Calculated properties

1. Ba$_{2}$Rh$_{2}$In (Immm, #71): r2SCAN meta-GGA N(E$_{F}$) 0.57 per eV per atom
2. La$_{3}$NiPt (P2$_{1}$/m, #11): r2SCAN meta-GGA N(E$_{F}$) 0.76 per eV per atom
3. A15 Nb$_{3}$Ga (Pm$\bar{3}$n, #223): r2SCAN meta-GGA N(E$_{F}$) 1.55 per eV per atom
4. LaCu$_{2}$Zn (R3m, #160): r2SCAN meta-GGA N(E$_{F}$) 0.82 per eV per atom
5. La$_{6}$P$_{5}$Te (C2/m, #12): r2SCAN+rVV10 N(E$_{F}$) 0.21 per eV per atom
6. ErPdGe (Imm2, #44): r2SCAN meta-GGA N(E$_{F}$) 0.35 per eV per atom
7. Ba$_{2}$PdZn$_{3}$Ga$_{4}$ (P$\bar{4}$m2, #115): r2SCAN meta-GGA N(E$_{F}$) 0.39 per eV per atom
8. Nb$_{2}$C (P$\bar{3}$m1, #164): r2SCAN meta-GGA N(E$_{F}$) 0.27 per eV per atom
9. Sc3AuAl2 (P4/mmm): r2SCAN meta-GGA N(E$_{F}$) 0.56 per eV per atom
10. Ba$_{2}$Sr$_{2}$Fe$_{4}$O$_{11}$ (Cmmm, #65): r2SCAN+U N(E$_{F}$) 0.093 per eV per atom
11. YNi$_{2}$GeP (I4mm, #107): r2SCAN meta-GGA N(E$_{F}$) 0.42 per eV per atom
12. Cu$_{8}$GaGe$_{2}$ (Immm, #71): r2SCAN meta-GGA N(E$_{F}$) 0.27 per eV per atom
13. Sc$_{6}$Pt$_{5}$In (Cmmm, #65): r2SCAN meta-GGA N(E$_{F}$) 0.56 per eV per atom
14. PtTe2Br (C2/m): r2SCAN+rVV10 N(E$_{F}$) 0.40 per eV per atom
15. La2CuSnSe5 (Cmc21): r2SCAN+rVV10 N(E$_{F}$) 0.31 per eV per atom
16. Ca2ZrNi9 (R-3m): r2SCAN meta-GGA N(E$_{F}$) 0.69 per eV per atom
17. Ag$_{3}$TcI$_{2}$Cl$_{6}$ (C2/m, #12): r2SCAN+rVV10 N(E$_{F}$) 0.36 per eV per atom
18. YPdSb (P6$_{3}$mc, #186): r2SCAN meta-GGA N(E$_{F}$) 0.074 per eV per atom
19. ZrTiCu$_{2}$Sn$_{4}$ (P4mm, #99): r2SCAN meta-GGA N(E$_{F}$) 0.57 per eV per atom
20. Ba$_{6}$Ag$_{5}$Ge (Immm, #71): r2SCAN meta-GGA N(E$_{F}$) 0.78 per eV per atom
21. MoRhPd (I4mm): r2SCAN meta-GGA N(E$_{F}$) 0.90 per eV per atom
22. trigonal TlNiAtO6 (P312): r2SCAN+U N(E$_{F}$) 0.12 per eV per atom
23. AgMnOSe (P4/nmm): r2SCAN meta-GGA N(E$_{F}$) 0.27 per eV per atom
24. Y$_{4}$PdTeSe$_{2}$ (P2/m, #10): r2SCAN+rVV10 N(E$_{F}$) 0.56 per eV per atom